Computed values

compound  symmetry  system  theory  remark  surface energy [J/m2]
Sc2Hf2Zr  R-3m  (0001) face, 13.0 Å film  DFT (r2SCAN)  -  2.12
Ba2PdAu6Si  R-3m  (10-10) face, 7.6 Å film  DFT (r2SCAN)  -  0.73
Hf4NO  P2_1/c  (001) face, 14.0 Å film  DFT-LDA  doubtful: it includes the strain energy of another functional's geometry  3.07
Ba2Y2Ge2O  I4/mmm  (100) face, 9.3 Å film  r²SCAN+D3(BJ)  doubtful: it includes the strain energy of another functional's geometry  1.08
ordered AlP0.5As0.5  I-42d  (110) face, 3.9 Å film  hybrid DFT (HSE06)  -  0.71
Pd2NiSn4  R-3m  (11-20) surface, 10.5 Å film  DFT (PBEsol)  -  1.02
CaScAuTe3  P2_1/m  (110) face, 10.9 Å film  hybrid DFT (HSE06)  doubtful: it includes the strain energy of another functional's geometry  0.41
Mo3MnAl2C2  P3m1  (11-20) surface, 5.9 Å film  DFT (PBEsol)  -  2.77
ZrIrCoZn  F-43m  (110) face, 4.3 Å film  DFT (r2SCAN)  -  1.90
MnFe2  Fmmm  (001) surface, 17.9 Å film  DFT (PBEsol)  -  2.92
Pd4As  P-421c  (001) surface, 5.7 Å film  HSEsol  doubtful: it includes the strain energy of another functional's geometry  1.65
cesium peroxide  Cmce  (110) face, 13.3 Å film  DFT (r2SCAN)  -  0.25
CaHfV2O8  I-4m2  (100) face, 3.5 Å film  PET-OMAD-S (machine-learned potential)  -  0.65
Ca2YZn3  P4/mmm  (110) face, 5.0 Å film  DFT (r2SCAN)  -  0.84
Y2SnC  R-3m  (11-20) face, 3.6 Å film  DFT (PBEsol)  -  1.13
ordered Ta2Ge0.5Si0.5  P4/mcc  (101) face, 5.9 Å film  rev-vdW-DF2  doubtful: it includes the strain energy of another functional's geometry  2.60
Sc2RhGa3  P6_3/mmc  (10-10) face, 9.1 Å film  hybrid DFT (HSE06)  doubtful: it includes the strain energy of another functional's geometry  1.35
V3C  Pnma  (010) surface, 16.4 Å film  hybrid DFT (HSE06)  doubtful: it includes the strain energy of another functional's geometry  3.13
IrGaGe2  Cmcm  (110) surface, 3.6 Å film  MACE-MPA-0 (machine-learned potential)  -  0.81
ErPtSb  F-43m  (110) face, 4.6 Å film  DFT (PBEsol)  -  1.08
Pd6Ga8Al  R-3  (10-11) face, 11.7 Å film  DFT (r2SCAN)  -  1.31
Ta5Sn  Cmmm  (010) surface, 13.7 Å film  PET-OMat-S (machine-learned potential)  -  2.81
In5AlAs3Sb3  Amm2  (110) surface, 8.2 Å film  DFT-LDA  doubtful: it includes the strain energy of another functional's geometry  0.49
MgY2S3  I4/mmm  (100) face, 7.6 Å film  DFT (PBEsol)  -  1.15
Fe2Co2Ni  I4mm  (100) face, 4.9 Å film  MEAM (force field)  -  2.19
Ti3AsSe3  P63/m  (0001) surface, 7.0 Å film  DFT (r2SCAN)  -  0.93
BiGaSe3  P21/m  (001) surface, 20.0 Å film  DFT-LDA  doubtful: it includes the strain energy of another functional's geometry  0.51
Mg4ScZn5  P4/mmm  (110) face, 9.2 Å film  DFT-LDA  doubtful: it includes the strain energy of another functional's geometry  1.01
NbPt8  I4/mmm  (001) face, 5.9 Å film  r²SCAN+SOC  doubtful: it includes the strain energy of another functional's geometry  2.31
Co2Pt  Pnma  (100) surface, 5.1 Å film  hybrid DFT (HSE06)  doubtful: it includes the strain energy of another functional's geometry  1.93
TaPd2Cu  P4/mmm  (110) face, 10.0 Å film  r²SCAN+SOC  -  2.05
MoRu6  C2/m  (100) face, 8.4 Å film  DFT (PBEsol)  -  3.37